First-principles data

[LC-ωPBE-D3(BJ)/SMD//B3LYP-D4] aqueous cleavage of the Si-Si bond of SiH3-SiH3 (a cluster model of silicon) by water (helped by ethylenediamine), 3 further explicit waters, etchant at 1 mol/L, associative path (remark: this method missed its lab check): ΔG_TS4 relative to the sum of the isolated reactants (transfer of 2 H, T = 25 °C) = 76.7 kJ/mol, ΔG of the product complex vs. separated reactants (25 °C) = -51.2 kJ/mol
[r2SCAN-D4/SMD//B3LYP-D4] aqueous cleavage of the Si-O bond of Si(OPO(OH)2)(OSiH3)2-OSiH3 (a cluster model of SiO2) by water, 3 further explicit waters, in pure water, associative path (remark: this method missed its lab check): free energy of the Si–O bond-breaking transition state TS4 relative to the isolated reactants at 25 °C = 38.3 kJ/mol, ΔG of the product complex vs. separated reactants (25 °C) = -13.5 kJ/mol
[ωB97M-V/C-PCM//B3LYP-D4] Si–O bond-breaking reaction of the SiO₂ model cluster Si(OSiH₃)F₂-OSiH₃ with HO₂⁻ (O–O bond retained) in water, 3 further explicit waters, etchant at 1 mol/L, associative path (remark: this method missed its lab check): free energy of the Si–O bond-breaking transition state TS4 relative to the isolated reactants at 25 °C = 1.0 kJ/mol, ΔG of the product complex vs. separated reactants (25 °C) = -28.0 kJ/mol
[r2SCAN-D4/SMD//B3LYP-D4] Si-N cleavage reaction in the SiN_x wet etch by aqueous HF (model cluster Si(NH₂)₂F-NHSiH₃), 3 further explicit waters, etchant at 1 mol/L, associative path (remark: this method missed its lab check; in ωB97M-V/SMD it lies below a neighboring minimum, so is no barrier from that side): G_rel of the 4th TS (H transfer, 25 °C, zero at separated reactants) = -57.6 kJ/mol
[LC-ωPBE-D3(BJ)/SMD//B3LYP-D4] splitting of YCl₂(H₂O)-OY(OH)₂(H₂O) (Y₂O₃ model cluster) at the Y–O bond by H₂O₂ (its O–O bond remaining unbroken) under aqueous conditions, 3 further explicit waters, etchant at 1 mol/L, a path on which the metal first binds the new group (remark: this method missed its lab check; includes the metal's uptake of water; the metal may hold too few waters; forms with a further bridge, which can be much lower, were left out): free energy of the Y–O bond-breaking transition state TS4 relative to the isolated reactants at 25 °C = -48.7 kJ/mol, ΔG of the product complex vs. separated reactants (25 °C) = -59.3 kJ/mol
[PBE0-D3(BJ)/SMD//B3LYP-D4] aqueous reaction of HF₂⁻ and NH₄⁺ with SiF₃-N(SiH₃)₂ (a model cluster for Si3N4) that breaks the Si–N bond, 3 further explicit waters, etchant at 1 mol/L, its parts already together, associative path (remark: this method missed its lab check): free energy of the Si–N bond-breaking transition state TS4 relative to the isolated reactants at 25 °C = -36.4 kJ/mol, ΔG of the product complex vs. separated reactants (25 °C) = -57.6 kJ/mol
[ωB97M-V/SMD//B3LYP-D4] F⁻-induced Si–N bond scission in SiF₃-NHSiH₃ (a cluster representing silicon nitride) in water, 3 further explicit waters, etchant at 1 mol/L, associative path (remark: this method missed its lab check): free energy of the Si–N bond-breaking transition state TS4 relative to the isolated reactants at 25 °C = -35.6 kJ/mol, ΔG of the product complex vs. separated reactants (25 °C) = -51.6 kJ/mol
[ωB97M-V/SMD//B3LYP-D4] H₂SO₄-assisted Si(NHSiH₃)₂F-NHSiH₃ + H2O reaction (aqueous Si–N cleavage, silicon nitride cluster model), 3 further explicit waters, etchant at 1 mol/L, its parts already together, associative path (remark: this method missed its lab check): ΔG_TS4 relative to the sum of the isolated reactants (transfer of 2 H, T = 25 °C) = 24.2 kJ/mol, free energy of the adduct INT4 relative to the isolated reactants at 25 °C = 3.2 kJ/mol, free-energy difference at 25 °C (fifth intermediate, an adduct, minus separated reactants) = -1.0 kJ/mol, Gibbs free energy of the fifth transition state (Si–O bond cleavage) relative to the separated reactants at 25 °C = 24.7 kJ/mol, relative free energy ΔG of the adduct intermediate Int6 at 25 °C with the separated reactants taken as zero = 10.9 kJ/mol, relative Gibbs energy of adduct IM7 at 25 °C (separated reactants = 0) = -7.7 kJ/mol